DFT results

CaPuO₄ (R-3m), ion: H, by: interstitial, directions: 1 | PBEsol (on a learned potential's structures, which DFT didn't relax again where its forces were small, with any size correction from that potential's own relaxations) | Em (H_i, lowest-barrier path): 0.13 eV
α-molybdenum trioxide, ion: H, by: interstitial, directions: 1 | r²SCAN+U (on a learned potential's structures, which DFT didn't relax again where its forces were small, with any size correction from that potential's own relaxations) (remark: here with no correction for the supercell's size) | Em (H_i, lowest-barrier path): 0.09 eV